Simulation summary

According to TASK on r2SCAN geometries, wurtzite-structure CdS (P6₃mc) with an Ga concentration of 1.2×10²¹ cm⁻³, i.e. 6.25% of the Cd replaced (periodically arranged neutral impurities, cell dimensions from r2SCAN+rVV10 for the undoped crystal, no spin-orbit interaction) (remark: the same calculation in HSE06 missed its lab check) has an optical effective mass along the c axis (undoped host, rigid bands, same electron concentration) of 0.495 m_0 and a Drude effective mass transverse to the c axis of the dopant-free host with the same number of electrons in rigid bands of 0.549 m_0.

According to HSE06 hybrid DFT, the point defect Pt_i in zincblende ZnS (space group F-43m) (in the lowest-energy configuration along its migration path) (remark: not checked against measurements) has an Ω_rel at q = 0 of 23.0 Å3.